Q: What does r2SCAN give for melt-quenched amorphous iron-molybdenum-boron (71 at.% Fe, 11 at.% Mo and 18 at.% B) (remark: a learned potential made the glass)?
A: The specific mass is 7.75 g/cm³.

Q: What does r2SCAN+rVV10 give for glassy Sn25.5In9.4O65.1 (remark: a learned potential made the glass)?
A: The harmonic cV at 500 K is 0.434 kJ/(kg K) and the harmonic cV at 600 K is 0.448 kJ/(kg K).